First-principles data

1. wolframite-type NiMoO4, point defect Ta_Ni, 1 in 4: DFT (PBEsol) (remark: not the ground state) net spin magnetisation per cell 3 μB, largest local magnetic moment (spin contribution) 1.201 μB
2. tetragonal La2PAs(110) (space group P4/mmm, tetragonal), 9.1 Å film: DFT (PBEsol) vacuum work function 3.69 eV
3. triclinic Mg2Hg3Zn2Te7 (space group P1, triclinic), point defect Al_Zn (site 1 of 2), 1 in 4: HSE06 hybrid DFT (remark: doubtful: it includes the strain energy of another functional's geometry) energy of substitution 1.03 eV
4. tetragonal NbCuAl (space group I4mm, tetragonal): r2SCAN meta-GGA lattice constant a 2.885 Å, c 10.59 Å
5. rhombohedral Ga2Al5P4As3 (space group R3m, rhombohedral), point defect V_Al (q = 0) (site 1 of 5), 42-atom cell, from the pure elements: GAM (remark: doubtful: it includes the strain energy of another functional's geometry) defect formation enthalpy ΔH_f 3.86 eV
6. cubic CsYbBr3 (space group Pm-3m, cubic), point defect Cl_Br, 1 in 24: DFT (PBEsol) (remark: doubtful: two programs disagree under PBEsol) computed widest band gap in the vicinity of the Fermi level 0.541 eV, computed ε(lowest unoccupied) − ε(highest occupied) 0.541 eV
7. monoclinic Zn7S4Se3 (space group Cm, monoclinic), point defect Cd_Zn (site 4 of 7), 1 in 14: HSE06 hybrid DFT energy of substitution 0.48 eV
8. Cu2HfSe3 (space group P21/m): mBEEF (remark: doubtful) hole eff. mass (directional harmonic avg.) 0.790 m₀
9. karrooite (MgTi2O5), vanadium replacing Ti, 1 in 12: DFT (PBEsol) net spin magnetisation per cell 1 μB, largest local magnetic moment (spin contribution) 0.676 μB
10. tetragonal SrCoRuGe2 (space group I-4m2, tetragonal), point defect Pt_Co, 1 in 5: r2SCAN meta-GGA energy of substitution -1.59 eV
11. hexagonal Au5Ag(10-10) (space group P-62m, hexagonal), 4.3 Å film: HSE06 hybrid DFT (remark: doubtful: it includes the strain energy of another functional's geometry) surface energy γ 1.05 J m-2
12. W2S3Te, V substituting for W (next to 5 S and 1 Te) in a sheet, 1 in 12: DFT (PBEsol) (remark: doubtful) vacuum work function 5.76 eV
13. cubic NbCr3C4 (space group Pm-3m, cubic): DFT (PBEsol) cell volume per atom 9.2 A^3/atom
14. HfAuN (space group R-3m), Ag substituting for Au, 1 in 8: r2SCAN meta-GGA lattice constant a 3.539 Å, c 27.14 Å, mean distance between the dopant and its 15 nearest neighbours 3.298 Å, ΔV_atom/V_atom 0.191 %
15. La2Ir3CuAl4 (space group C222), Ga substituting for Al (site 2 of 3), 1 in 12: DFT (PBEsol) energy of substitution 0.24 eV
16. PdNiIn3 (space group P-3m1), (10-10) surface, 11.5 Å film: DFT-LDA mean density of states in a window of roughly ±0.2 eV centred on E_F 0.464 states/eV per atom